Simulation summary

Q: What does rev-vdW-DF2 give for the elementary step Ta(CH3)Cl2* + * → Ta(CH3)Cl* + Cl* on TaSi2(10-12) with Si termination (remark: this method missed its lab check; the surface itself rearranges)?
A: The activation barrier from the adsorbed reactant is 0.47 eV.

Task: estimate the HSE06 result for substitutional defect Fe_W in an unsupported 2H-WSe2 sheet one monolayer thick (remark: a charge is only barely stable).
Answer: most stable charge with Fermi level in mid gap 0.00 e, highest stable charge 1 e and lowest stable charge -1 e

Task: estimate the HSE06 on r2SCAN geometries result for an O atom (of a hydroxyl; neighbours Ga at 1.87 Å (which has 4 O), Ga at 2.06 Å (5 O); H at 0.972 Å; 0.97 Å from the defect) at interstitial H (charge +1; as a hydroxyl; nearest metals Ga at 2.4 Å, Ga at 2.4 Å, Ga at 2.9 Å, Ga at 3.1 Å and Ga at 3.7 Å) in amorphous Ga-Zn oxide (Ga:Zn = 1:1) (remark: such values missed their lab check; a learned potential made the glass).
Answer: quadrupole coupling C_Q of ¹⁷O 7.39 MHz and field-gradient asymmetry η 0.67

Task: estimate the r²SCAN result for Mg-doped rocksalt GaN with 12.5% cation substitution and charge-compensating vacancies on 4.17% of the nitrogen sites (zero pressure, one Ga42Mg6N46 SQS) (remark: not checked against measurements).
Answer: lattice constant a 4.249 Å

Q: What does r²SCAN give for a N–C defect pair (N(O)–C(Al)) in α-alumina (q = 0, point group C1)?
A: The bond length C-N (at the defect) is 1.291 Å and the net spin moment is 0 μB.

Task: estimate the HISS result for chlorine substituting for oxygen in amorphous indium gallium zinc oxide (In:Ga:Zn = 1:3:6) (O site with initial bond lengths O–In = 2.12, 2.29, 2.41 Å and O–Zn = 2.15 Å) (remark: a learned potential made the glass; not checked against measurements; one site in one model; includes a lasting rearrangement of the glass).
Answer: transition level below conduction band (+1/-1) 0.41 eV

Q: What does RPBE + defect scattering theory give for Si on Os's site in OsSi [Pm-3m] (remark: not checked against measurements; spin-orbit coupling would change it)?
A: The residual resistivity in the dilute limit is 9.60 μΩ cm per at.%.

Task: estimate the B2GP-PLYP-D3(BJ)//ωB97X-D3(BJ) result for gaseous PPhCl2 (name: dichloro(phenyl)phosphine) (remark: not checked against measurements).
Answer: vertical ionization energy 9.41 eV, adiabatic ionization energy 8.56 eV, vertical electron affinity 0.02 eV, adiabatic electron affinity 1.09 eV and anion vertical detachment energy 3.43 eV

Q: What does HSE06 give for Ga migration by the vacancy mechanism in bixbyite In2O3 [Ia-3] (path: the lowest for long-range travel, on In's site, paired with a vacancy of In, charge -3) (remark: a rival form or path lies close; not checked against measurements)?
A: The lowest principal value of the saddle's elastic dipole less the ground state's orientation average (positive if it expands the crystal) is -8.8 eV, the middle principal value of the saddle's elastic dipole less the ground state's orientation average (positive if it expands the crystal) is 1.5 eV and the highest principal value of the saddle's elastic dipole less the ground state's orientation average (positive if it expands the crystal) is 7.7 eV.

Q: What does r2SCAN ΔSCF give for a Zn atom (with a share of the trapped electrons; neighbours O at 2.00, 2.01 and 2.04 Å; nearest metal Ga at 2.36 Å; 4.55 Å from the defect) at interstitial H (charge -1; as a hydroxyl; nearest metals Ga at 2.3 Å, Ga at 2.5 Å, Ga at 2.6 Å, Zn at 3.1 Å and Zn at 3.1 Å) in amorphous Ga-Zn-O with Ga:Zn = 1:2 (remark: not checked against measurements; a learned potential made the glass; metals trap two of the electrons, and in HSE06 such forms are almost never as stable as charge +1; without the cell's charged background, about 0.2 eV higher per unit of positive charge)?
A: The core-level Zn 2p binding-energy shift (relative to its element's mean in the defect-free film) is -0.36 eV.

Q: What does ωB97M-V//ωB97X-D3(BJ) give for the gas-phase DEA channel HfCl3(NCO) + e⁻ → HfCl3⁻ + NCO (remark: not checked against measurements)?
A: The thermochemical threshold energy at 0 K is 4.09 eV.

Task: estimate the rev-vdW-DF2 result for CH2OH* decomposition to CH2* + OH* on an Si-terminated MnP-type RhSi(011) slab with axes labelled so that b < a < c.
Answer: C-O distance in the transition state (breaking bond) 1.91 Å, magnitude of the transition state's imaginary frequency (rigid slab) 332 cm-1, net Bader charge on the adsorbate in the transition state -0.57 e and zero-point correction to the forward barrier -0.05 eV